DFT results

We ran DFT-r2SCAN on interstitial Si in alpha-SrSiO3 [C2/c] (remark: with the framework broken) and found that its binding energy of a single interstitial Si atom is -4.06 eV.